First-principles data

Calculations on bismuth replacing palladium in L12 Pd3Fe [Pm-3m] (1/24 substitution) with r²SCAN yield a ΔE_sub of 0.58 eV. With mBEEF, we obtain for a neutral ruthenium vacancy defect (site 3 of 3) in IrRu7Si8 [Fmmm] (pure-element reservoirs, 32-atom supercell) (remark: doubtful: it includes the strain energy of another functional's geometry) an E_f of 2.40 eV.